HSE gives UH2Br in R-3m a calculated least direct gap of 1.67 eV.
HSE gives monoclinic MnGa2AlS6 in No. 15 a calculated least direct gap of 1.00 eV.
HSE predicts that La(SO4)Cl in P21/c has a calculated least direct gap of 6.50 eV and a calculated band gap with spin-orbit coupling of 6.43 eV.
HSE gives rhombohedral HgMnF2 in No. 166 a calculated least direct gap of 1.44 eV.